GFN1-xTB (tight binding) gives InGaP2 (Pmn21) (+2% uniaxial strain along [100]) an energy difference ΔE with respect to the unstrained lattice of 2.596 meV/atom and a uniaxial stress (tension positive) of 1.715 GPa.

DFT (PBE) gives InAl3O6 (Pm) a crystal density of 4.355 g/cc, an average distance from each atom to its closest neighbor of 1.847 Å, a unit-cell parameter a of 5.637 Å, a lattice parameter b of 3.018 Å, a lattice parameter c of 6.720 Å and a lattice parameter β (conventional cell) of 103.3 degrees.

TASK gives GaAl2As3 (I-4m2) a theoretical min. direct gap of 2.371 eV.

WC predicts that monoclinic Cs2FeGaS4 (C2) (under biaxial strain of +3% in the (001) plane) (remark: doubtful) has a directional harmonic mean hole mass ⟨1/m_h*⟩⁻¹ of 2.954 m0.

r2SCAN meta-GGA predicts that tetragonal LiO3Ta (P4/mbm) has a ΔE relative to R3c of 103.2 meV/atom.

r2SCAN meta-GGA predicts that rhombohedral BiF4K (R-3m) (remark: without LO-TO splitting) has a highest phonon wavenumber at q = 0 (without LO–TO splitting) of 429 1/cm.

vdW-DF predicts that tetragonal FeMnPd6 (P4/mmm) (with the lattice vectors of MnFeNi6) has an electronic DOS in a window of about ±0.2 eV centered on the Fermi energy of 0.605 states/eV per atom, a spin polarization near the Fermi level of -4.07 % and a maximum local spin moment of 3.274 μ_B.

In the lab, AuCu3 (Pm-3m) at ambient pressure shows a band gap of 0 eV (a metal, no gap). DFT (PBEsol) gives L12 AuCu3 (Pm-3m) (at 16 gigapascals) a theoretical E_g of 0.0 eV.

r2SCAN meta-GGA predicts that hexagonal AlC2Ti3 (P63/mmc) has a mean atomic volume of 13 A^3/atom.

DFT (PBEsol) predicts that monoclinic AlI2P2Sb (P2/m) has a crystal density of 4.951 g/cc, an average distance from each atom to its closest neighbor of 2.591 Å, a unit-cell parameter a of 4.450 Å, a lattice parameter b of 3.943 Å, a lattice parameter c of 8.910 Å and a lattice parameter β (conventional cell) of 94.74 degrees.

DFT (PBEsol) predicts that GeSiO4 (P21/c) (+2% uniaxial strain along [001], other dimensions held) has a theoretical E_g of 2.3 eV.

HSEsol gives trigonal AlCu2InO4 (P-3m1) a theoretical E_g of 2.0 eV.